First-principles data

Q: What does GGA-PBE give for Sn2GeSeTe2 (space group P3m1)?
A: The a-axis length is 4.339 Å, the lattice constant c is 11.00 Å, the calculated density is 5.965 g cm⁻³, the average nearest-neighbor distance is 2.947 Å and the closest atom–atom distance is 2.895 Å.

Task: estimate the GGA-PBEsol result for tin at the antimony position (next to 4 Al) in Al₄B₂As₃Sb₃ (space group P3m1) (1 of 9 replaced).
Answer: a-axis length 3.935 Å, lattice constant c 20.02 Å, avg. dopant–NN distance (4 neighbors) 2.570 Å and change in average atomic volume -0.399 %

Q: What does PBE+D3(BJ) give for SnZrTe₄ (space group P3m1)?
A: The a-axis length is 4.003 Å and the lattice constant c is 13.09 Å.

Q: What does r²SCAN give for Ga₃InCu₄O₈ (space group P2/m)?
A: The a-axis length is 5.305 Å, the b-axis lattice constant is 3.044 Å and the lattice constant c is 11.47 Å.

Q: What does LDA give for As substituting for Si (next to 4 Pt, 3 Si and 3 Zr) in ZrPtSi2 (space group Pmn21) (25% As)?
A: The a-axis length is 3.720 Å, the b-axis lattice constant is 5.816 Å, the lattice constant c is 6.253 Å, the avg. dopant–NN distance (10 neighbors) is 2.866 Å and the change in average atomic volume is 8.355 %.

Task: estimate the GGA-PBEsol result for silver at the platinum position in PtZrGe (space group F4̄3m) (1 of 8 replaced).
Answer: a-axis length 6.146 Å, avg. dopant–NN distance (8 neighbors) 2.686 Å and change in average atomic volume 0.609 %

Task: estimate the GGA-PBEsol result for TiIrO4 (space group Cmmm).
Answer: a-axis length 6.413 Å, b-axis lattice constant 6.449 Å and lattice constant c 3.060 Å

Q: What does r²SCAN give for rock-salt strontium selenide?
A: The a-axis length is 6.274 Å.
In experiments on it, a = 6.23 Å (cF8).

Q: What does GGA-PBEsol give for boron at the carbon position (next to 2 Si and 2 Sn) in SnSi₃C₄ (space group Amm2) (1 of 16 replaced)?
A: The a-axis length is 3.179 Å, the b-axis lattice constant is 6.470 Å, the lattice constant c is 9.151 Å, the avg. dopant–NN distance (4 neighbors) is 2.014 Å and the change in average atomic volume is 1.044 %.

Q: What does GGA-PBE give for lithium bromide (space group P6₃/mmc)?
A: The a-axis length is 3.864 Å and the lattice constant c is 6.462 Å.

Task: estimate the r²SCAN result for palladium at the nickel position (next to 4 Co, 4 Fe and 4 Ni) in Ni₃Co₃FeMn (space group P4mm) (doped with 16.7% palladium).
Answer: a-axis length 3.580 Å, lattice constant c 7.187 Å, avg. dopant–NN distance (12 neighbors) 2.554 Å and change in average atomic volume 3.151 %

Task: estimate the GGA-PBEsol result for phosphorus at the tellurium position (site 1 of 4) in SnGe₄SeTe₄ (space group Cm) (1 of 12 replaced).
Answer: a-axis length 7.085 Å, b-axis lattice constant 4.150 Å, lattice constant c 17.35 Å, avg. dopant–NN distance (6 neighbors) 2.676 Å and change in average atomic volume -3.066 %